{"formula": "W3GeSi5", "sg": "Cm, No. 8", "xc": "TPSS", "calculated VBM–CBM gap [eV]": 0.00}
{"formula": "Zr2HfO6", "sg": "I4/mmm, No. 139", "case": "at 6 GPa", "xc": "revTPSS", "calculated VBM–CBM gap [eV]": 3.53}
{"formula": "wurtzite aluminium nitride", "case": "(0001) in-plane biaxial strain of +0.75%", "xc": "PBE+D4", "calculated VBM–CBM gap [eV]": 4.14, "measured": "unstrained AlN (wurtzite, P63mc): band gap = 6.0 eV (300 K)"}
{"formula": "ZnIn4GeN6", "sg": "Cm, No. 8", "xc": "PBEsol", "calculated VBM–CBM gap [eV]": 0.00}
{"formula": "SnHfS2Se2", "sg": "P3m1", "case": "on the lattice of SnPtS2Se2", "xc": "HSE06@PBE", "calculated VBM–CBM gap [eV]": 0.98}
{"formula": "4H-carborundum", "sg": "P63mc, No. 186", "case": "+4.5% (0001) biaxial strain, out-of-plane dimension fixed", "xc": "PBE", "calculated VBM–CBM gap [eV]": 1.90, "measured": "unstrained SiC (4H, P63mc): band gap = 3.26 eV (300 K)"}
{"formula": "SiCl3", "sg": "C2/m, No. 12", "xc": "HSE06@PBE", "calculated VBM–CBM gap [eV]": 6.11}
{"formula": "SnSiSe4", "sg": "C2, No. 5", "xc": "PBE+D3", "calculated VBM–CBM gap [eV]": 1.01}
{"formula": "MgZnO2", "sg": "Pmc21", "case": "+3% uniaxial strain along [100], other dimensions held", "xc": "HSE06", "calculated VBM–CBM gap [eV]": 3.71, "measured": "Mg0.5Zn0.5O (alloy): band gap = 4.5 eV (film, metastable solid solution)"}
{"formula": "FeB-type HfSi", "sg": "Pnma", "case": "-3% biaxial strain in the (001) plane, other dimensions held", "xc": "PBEsol", "calculated VBM–CBM gap [eV]": 0.00}
{"formula": "WSeO6", "sg": "P4mm", "xc": "PBEsol", "calculated VBM–CBM gap [eV]": 0.26}
{"formula": "ZnPbCl6", "case": "sheet", "xc": "PBEsol", "calculated VBM–CBM gap [eV]": 1.78}